Calculations on PtInGe [P4/nmm] with r2SCAN yield an interband ε2 (3 eV) of 9.9 and an interband ε2 (5 eV) of 6.6.

With r2SCAN, we obtain for ScPt7Si2 [I4/mmm] an interband ε2 (0.5 eV) of 64, an interband ε2 (0.75 eV) of 45, an interband ε2 (1 eV) of 27, an interband ε2 (1.25 eV) of 22, an interband ε2 (1.5 eV) of 23 and an interband ε2 (2 eV) of 27.

With r2SCAN, we obtain for Ag3Ti3S8 [R-3m] an interband ε2 (0.5 eV) of 15, an interband ε2 (0.75 eV) of 9.2, an interband ε2 (1 eV) of 11, an interband ε2 (1.25 eV) of 13, an interband ε2 (1.5 eV) of 13 and an interband ε2 (2 eV) of 9.4.

With r2SCAN, we obtain for Hf2RhIr [Cmcm] an interband ε2 (3 eV) of 14 and an interband ε2 (5 eV) of 14.